With transition-state theory on ωB97M-V//r2SCAN+rVV10, we obtain for the reaction [C11H19O2]* + Ru(tmm)(CO)3 → [C11H19O2]Ru(tmm)(CO)2* + CO (Ru(tmm)(CO)3 = tricarbonyl(trimethylenemethane)ruthenium) at a full inhibitor layer of 2,2,6,6-tetramethyl-3,5-heptanedione (enol) (bound by Hthd + NH2* → C11H19O2* + NH3; 1.7 per nm²) on a-Si$_{3}$N$_{4}$ slab terminated by NH$_{2}$ (4.3 nm⁻²) and NH (4.3 nm⁻²) (10 Pa gas pressure, 1.16 nm² cell) (remark: not checked against measurements; an unconfirmed saddle; its edge-sharing tetrahedra may be unusually reactive; one patch of a glass that a learned potential made; the slab has a lower form; with estimated vibrations) a log10 of the net turnover frequency in s⁻¹ at 150 °C, neglecting competing reactions of -22.6, a log10 of the net turnover frequency in s⁻¹ at 250 °C, neglecting competing reactions of -18.3 and a log10 of the net turnover frequency in s⁻¹ at 350 °C, neglecting competing reactions of -15.4.